Within PBEsol ΔSCF on HSE06 geometries, an N atom (bonded to 3 Si at 1.74 to 1.79 Å; 2.7 Å from the defect's centre; 0.4 Å into the Si from the interface) at an N vacancy with added 2 F (charge 0; spin moment 1 μB; at the interface) in a stack of Si$_{3}$N$_{4}$-on-silicon system with (001) substrate orientation (remark: atoms' shifts narrowly missed their lab check; one small model of the interface; the mean of any spin-split line; includes this model's interface dipole) is found to have a core-level N 1s binding-energy shift (relative to the mean line inside the amorphous Si3N4 without the defect) of -0.31 eV. An N atom (in C4H13N2Si; bonded to 2 C and Si; accepting an H bond from O) of the adsorbed product of the step O-H* + SiH(NMe2)3 → O-SiH(NMe2)2* + HNMe2 on hydroxylated (0001) surface of α-Al$_{2}$O$_{3}$ with OH coverages of 5.1 nm⁻² (terminal) and 5.1 nm⁻² (bridging) (surface concentration Γ = 0.73 nm⁻²) was studied in HSE06 ΔSCF on r2SCAN+rVV10 geometries (remark: not checked against measurements; the product may have lower forms), where its core-level N 1s binding-energy shift (relative to N bonded to 2 C and Si in gaseous SiH(NMe2)3) equals 0.23 eV. Within HSE06 ΔSCF on r2SCAN geometries, Ge on Al's site next to Mg on Al's site in wurtzite AlN in P63mc (charge 0, atom: N with 1 Ge at 1.83 Å, 2 Al at 1.88 to 1.89 Å and 1 Mg at 2.05 Å, 1.8 Å from the defect) (remark: such values missed their lab check) is found to have a core-level N 1s binding-energy shift (relative to the perfect crystal) of 0.18 eV. Within r2SCAN ΔSCF on r2SCAN+rVV10 geometries, an N atom (bonded to 2 C and Ta; one of 3 alike) of intact adsorbed Ta(NMe2)5 on RuAl(110) (clean surface) (surface concentration Γ = 1.00 nm⁻²) (remark: not checked against measurements; at best metastable, as a reacted form is lower) is found to have a core-level N 1s binding-energy shift (relative to N bonded to 2 C and Ta in gaseous Ta(NMe2)5, a mean over 5 such atoms, after adding the adsorbate-free surface's work function) of -0.28 eV, an initial-state part of the N 1s shift (relative to N bonded to 2 C and Ta in gaseous Ta(NMe2)5, a mean over 5 such atoms, after adding the adsorbate-free surface's work function) of 1.84 eV and a final-state (screening) part of the N 1s shift (relative to N bonded to 2 C and Ta in gaseous Ta(NMe2)5, a mean over 5 such atoms, after adding the adsorbate-free surface's work function) of -2.12 eV.